Computed values

According to r²SCAN+SOC, Hf2Mo2SSe5Te2 [Pm, No. 6] (remark: doubtful: it includes the strain energy of another functional's geometry) has a formation energy referenced to the Pm phases of Mo4SSe5Te2 and Hf4SSe5Te2 of 87.23 meV per atom.
According to DFT (LDA), HfMo3SSe5Te2 [Pm, No. 6] (remark: doubtful: it includes the strain energy of another functional's geometry) has a formation energy referenced to the Pm phases of Mo4SSe5Te2 and Hf4SSe5Te2 of 29.51 meV per atom.